- NaMnSb (space group P4/nmm), ε_[110] = +2%, uniaxial: CHGNet 0.3.0 (machine-learned potential) strain energy per atom 0.926 meV/atom, uniaxial stress σ (positive in tension) 0.627 GPa